Simulation summary

At the DFT (r2SCAN) level, monoclinic Mg4Hg4SeSTe6 (Cm) shows an average distance from S to its 4 nearest neighbors of 2.616 Å and an average distance from Se to its 4 nearest neighbors of 2.709 Å.

According to DFT (r2SCAN), monoclinic Mg2Ta4Se3S5 (Pm) has an average distance from S to its 4 nearest neighbors of 2.493 Å and an average distance from Se to its 4 nearest neighbors of 2.640 Å.

According to DFT (r2SCAN), monoclinic Mg2Zn4S5Te (Cm) has an average distance from S to its 4 nearest neighbors of 2.398 Å.

According to hybrid DFT (HSE06), triclinic Os4Sb4TeS3 (P1) has an average distance from S to its 4 nearest neighbors of 2.450 Å.

At the DFT (PBEsol) level, MnAgIn2Se2S2 (Fmm2) shows an average distance from S to its 4 nearest neighbors of 2.491 Å.

According to hybrid DFT (HSE06), monoclinic Ag2Al2SeS3 (C2) has an average distance from S to its 4 nearest neighbors of 2.420 Å and an average distance from Se to its 4 nearest neighbors of 2.528 Å.

According to DFT (r2SCAN), orthorhombic Cu2CdGeSe2S2 (Fmm2) has an average distance from S to its 4 nearest neighbors of 2.357 Å.

According to DFT (r2SCAN), orthorhombic Mg2NiS2O2 (Cmmm) has an average distance from S to its 4 nearest neighbors of 2.499 Å.